Computed values

Q: What does GGA-PBEsol give for Ca4Zn3Cd [Fmmm]?
A: The electronic density of states near the Fermi level (within about 0.4 eV) is 0.669 states/eV per atom.

Task: estimate the SCAN result for AlB2P2As [I-4m2].
Answer: directionally averaged hole effective mass (harmonic mean) 0.296 m_0

Q: What does optB86b-vdW give for In substituting for Pt in PtS [P42/mmc] (1 in 16) (remark: doubtful: it includes the strain energy of another functional's geometry)?
A: The substitution energy E_sub is 0.10 eV.

Task: estimate the r²SCAN result for the (001) surface of MgRh2Si [Cmcm] (7.0 Å film).
Answer: surface formation energy 1.97 J/m^2